Simulation summary

Ru (P6_3/mmc), randomly placed Pt atoms on Ru sites, 12.0 defects per 100 lattice sites / DFT-PBEsol / typical Pt–Pt nearest-neighbor distance 2.71 Å / typical interatomic distance from platinum to the closest ruthenium atom 2.64 Å / typical Ru–Ru nearest-neighbor distance 2.61 Å